TiO2 (rutile phase, 8-f.u. supercell, 1 Ti replaced with Si), (110) film clamped to the lattice of RuO2, space group P1, the ideal rutile cell's axes a ≤ b, single domain at 0 K and fixed strain; DFT (LDA) (remark: the same calculation in r2SCAN+rVV10 missed its lab check; a very soft mode makes the permittivity uncertain normal to the film; for one orientation of the dopants; the cell is polar, so this may be a frozen ferroelectric's response; undoped rutile TiO2 comes out much too soft); mean static permittivity: 174; static permittivity normal to the film: 108; static permittivity along a: 121; static permittivity along b: 158; static permittivity along c: 242
tetragonal (P42/nmc) ZrO2 with Zn on 6.25% of the cation sites and compensating vacancies on 3.12% of the O sites, stress-free, one quasi-random Zr30Zn2O62 cell; r2SCAN+rVV10 (remark: this method missed its lab check); mean static permittivity (at fixed strain): 40.4; lowest principal static permittivity (at fixed strain): 20.4; middle principal static permittivity (at fixed strain): 48.6; highest principal static permittivity (at fixed strain): 52.1
SrTiO3 (perovskite, 4 f.u.) with 1 Ga-for-Ti and 1 Nb-for-Ti substitutions, lowest arrangement found, stress-free, space group P4/m, pseudocubic axes a ≤ b ≤ c, single domain at 0 K and fixed strain; DFT (LDA) (remark: the same calculation in r2SCAN+rVV10 missed its lab check; functionals disagree over twofold along one direction; functionals disagree on whether it's polar; omits the quantum motion that keeps real SrTiO3 non-polar); mean static permittivity: 195; static permittivity along a: 125; static permittivity along b: 125; static permittivity along c: 335
Pca2₁ Hf0.5Zr0.5O2 with Y on 12.5% and W on 6.25% of the cation sites, unstressed, disorder represented by a single Hf13Zr13Y4W2O64 quasirandom cell; r2SCAN+rVV10; mean static permittivity (at fixed strain): 24.4; static permittivity along the long axis a (at fixed strain): 20.4; static permittivity along b (at fixed strain): 27.0; static permittivity along the polar axis c (at fixed strain): 25.8
tetragonal (P42/nmc) ZrO2 with Ge on 12.5% of the cation sites, stress-free, one quasi-random Zr28Ge4O64 cell; DFT-PBEsol (remark: the same calculation in r2SCAN+rVV10 missed its lab check; the tetragonal cell is distorted, and is tetragonal only on average); mean static permittivity (at fixed strain): 37.4; lowest principal static permittivity (at fixed strain): 20.0; middle principal static permittivity (at fixed strain): 43.0; highest principal static permittivity (at fixed strain): 49.2
BaTiO3 (perovskite, 8 f.u. cell, 2 Ca in place of Ba), constant-strain, single-domain values at 0 K for one stress-free quasirandom P4mm structure, pseudocubic axes ordered a ≤ b ≤ c; DFT-PBEsol (remark: the same calculation in r2SCAN+rVV10 missed its lab check; the perovskite cell's tilts and polarity may come from its cation order; the cell is polar, so this may be a frozen ferroelectric's response); mean static permittivity: 319; static permittivity along a: 465; static permittivity along b: 465; static permittivity along c: 26.7
8-formula-unit perovskite SrTiO3 cell containing 1 Y in place of Ti and 1 H on interstitial sites, lowest-energy configuration found, zero stress, space group P1, pseudocubic axes a ≤ b ≤ c, single-domain response at 0 K and constant strain; r2SCAN+rVV10 with PBEsol's Born charges and ε∞ (remark: this method missed its lab check; the cell is polar, so this may be a frozen ferroelectric's response; omits the quantum motion that keeps real SrTiO3 non-polar); mean static permittivity: 64.2; static permittivity along a: 68.9; static permittivity along b: 89.2; static permittivity along c: 34.5
polar orthorhombic ZrO2 with both Sn substitution (3.12% of cation sites) and uncompensated O-site vacancies (3.12% of O sites), unstressed, disorder represented by a single Zr31SnO62 quasirandom cell; DFT-PBEsol (remark: not checked against measurements); mean static permittivity (at fixed strain): 28.3; mean optical permittivity: 5.97; static permittivity along the long axis a (at fixed strain): 24.7; static permittivity along b (at fixed strain): 30.4; static permittivity along the polar axis c (at fixed strain): 29.9
La-doped monoclinic Hf0.5Zr0.5O2 (P21/c) with La on 6.25% of cation sites and charge-compensating vacancies on 1.56% of O sites, coherent with the (111) plane of the polar phase at +3% biaxial strain, in its own most stable orientation, one SQS supercell (Hf15Zr15La2O63); DFT-r2SCAN (remark: not checked against measurements); mean static permittivity (at fixed strain): 21.2; static permittivity normal to the film (at fixed strain, with its long axis at about 55° to the film's normal, its twofold axis at about 55° to the film's normal and the normal within its obtuse angle): 21.0; mean optical permittivity: 4.79; lowest principal static permittivity (at fixed strain): 17.7; middle principal static permittivity (at fixed strain): 21.6; highest principal static permittivity (at fixed strain): 24.4
anatase TiO2 supercell of 8 formula units with 4 O replaced by F and 1 Ti vacancy, lowest-energy configuration found, relaxed to zero stress, space group P2, parent anatase axes with a ≤ b, single domain at 0 K and constant strain; DFT-PBEsol (remark: the same calculation in r2SCAN+rVV10 missed its lab check); mean static permittivity: 46.6; static permittivity along a: 59.3; static permittivity along b: 59.3; static permittivity along c: 21.2
polar orthorhombic (Pca21) HfO2 with Mg on 3.12% of the cation sites and compensating vacancies on 1.56% of the O sites, stress-free, one quasi-random Hf31MgO63 cell; DFT-PBEsol; mean static permittivity (at fixed strain): 22.0; static permittivity along the long axis a (at fixed strain): 19.6; static permittivity along b (at fixed strain): 23.9; static permittivity along the polar axis c (at fixed strain): 22.6
tetragonal (P42/nmc) Hf0.5Zr0.5O2 with Sr on 6.25% of the cation sites and compensating vacancies on 3.12% of the O sites, clamped to the polar phase's (001) plane at 0% biaxial strain, in its own lowest orientation, one quasi-random Hf15Zr15Sr2O62 cell; r2SCAN+rVV10 (remark: this method missed its lab check; the tetragonal cell is distorted, and is tetragonal only on average); mean static permittivity (at fixed strain): 30.5; static permittivity normal to the film (at fixed strain, with its fourfold axis in the film's plane): 35.1; lowest principal static permittivity (at fixed strain): 25.1; middle principal static permittivity (at fixed strain): 28.9; highest principal static permittivity (at fixed strain): 37.4